TaRh3 (space group P63/mmc), (0001) surface, 19.9 Å film
functional: r²SCAN
mean NN distance: 2.663 Å
distance between the top and bottom atomic planes of the slab: 17.73 Å
minimum atomic pair distance r_min: 2.601 Å

YCuP (space group No. 109), (110) slab, 5.5 Å film
functional: r²SCAN
mean NN distance: 2.428 Å
distance between the top and bottom atomic planes of the slab: 4.233 Å
minimum atomic pair distance r_min: 2.241 Å

Mn2CoSn (space group F-43m), (110) surface, 8.4 Å film
functional: PBEsol
mean NN distance: 2.512 Å
distance between the top and bottom atomic planes of the slab: 8.152 Å
minimum atomic pair distance r_min: 2.442 Å

ZrTa2Fe3 (space group No. 123), (110) slab, 8.6 Å film
functional: r²SCAN
mean NN distance: 2.580 Å
distance between the top and bottom atomic planes of the slab: 6.934 Å
minimum atomic pair distance r_min: 2.523 Å